body-centered cubic La
functional: PBEsol
DOS near EF (about ±0.2 eV): 2.762 states/eV per atom
average band velocity magnitude at EF: 3.175 10⁵ m/s
energy with respect to the hexagonal close-packed structure: 104.9 meV atom⁻¹

AuIn₃ (P6₃/mmc, #194)
functional: PBE
DOS near EF (about ±0.2 eV): 0.388 states/eV per atom

LaPdSb₂ (P4/nmm, #129), constrained to the LaAgSb₂ lattice
functional: PBEsol
DOS near EF (about ±0.2 eV): 0.782 states/eV per atom
VRH shear modulus G: 29.89 GPa
Young's modulus (Voigt–Reuss–Hill average): 77.74 GPa
stiffness matrix element C11: 104.9 GPa
stiffness matrix element C12: 50.94 GPa
stiffness matrix element C13: 49.91 GPa

fcc Cu
functional: LDA (VWN)
DOS near EF (about ±0.2 eV): 0.296 states/eV per atom
average band velocity magnitude at EF: 10.99 10⁵ m/s